Calculated properties

Li₂ZnAl₂(CN₂)₅ (C222) / a fit to the RPA's screening (on r²SCAN's bands) / inverse screening length: 1.29 Å⁻¹
CsRbZrTe₃ (P2₁/c) / r2SCAN meta-GGA / theoretical band gap: 1.18 eV
BaGa₂SiS₆ (P1) / r2SCAN meta-GGA / r2SCAN electronic dielectric constant: 5.04
Cs4Cu2Cd5S8 (C2), temperature: 300 / Boltzmann equation in the hybrid HSE06 / mean phonon thermal conductivity at 300 K from Boltzmann transport with the HSE06 hybrid functional: 0.45 W/(m·K) / smallest principal value of the HSE06 BTE lattice thermal conductivity tensor at 300 K: 0.35 W/(m·K) / κ_L anisotropy (max/min) at 300 K from the HSE06 phonon BTE: 1.48 / mean relative phonon linewidth at 300 K (HSE06): 5.4 % / HSE06 coherence fraction κ_C/(κ_P + κ_C) at 300 K: 38 %
CaTc₂Ge₂ (C2/m) / r2SCAN meta-GGA / V/N: 18.3 A^3/atom
CaSc4O6 (C2/m) / r2SCAN meta-GGA / ρ: 3.96 g cm⁻³ / cohesive energy: 6.59 eV/atom / N(E_F): 0.33 per eV per atom
ThWO₅ (P1̄) / r²SCANh / E_form: -3.08 eV/atom
LaSiBO₅ (Pc) / HSE06 hybrid DFT / theoretical E_g (direct): 6.91 eV / ρ: 4.53 g cm⁻³ / E_compound − E_competing phases: 113 meV atom⁻¹
Tl₃Ni₄InO₁₄ (101̄7) surface (R3̄m), spin polarization neglected / r²SCAN+U (remark: may be polar) / surface formation energy: 1.37 J/m^2
Sc5B4N3 (P-3m1), spin-orbit: if heavy / r2SCAN meta-GGA / 300 K resistivity of 8-nm-wide square nanowires from r2SCAN, corrected for spin-orbit interaction where applicable: 32.9 uOhm cm
SrAcGaTiO₆ (P2₁/m) / PBE0 / E_form: -3.06 eV/atom
Hf₂IrAl₃ (213̄0) surface (P6₃/mmc) / r2SCAN meta-GGA / surface formation energy: 1.99 J/m^2
wurtzite BP (P6₃mc) / r2SCAN meta-GGA / E_form: -0.47 eV/atom; vs measured: BP (cubic, F-43m): formation enthalpy = -27.6 kcal/mol (298 K)
Ge₅P₆ (C2/m) / HSE06 hybrid DFT / theoretical band gap: 1.25 eV
AlAsO4 (Cmmm) / HSEsol / theoretical E_g (direct): 3.86 eV / ρ: 5.26 g cm⁻³ / E_compound − E_competing phases: -87 meV atom⁻¹; vs measured: AlAsO4 (P3121): density = 3.25 g/cm³
Mg₅Hf₇Zr₂N₁₄ (C2/m) / r2SCAN meta-GGA / V/N: 11.3 A^3/atom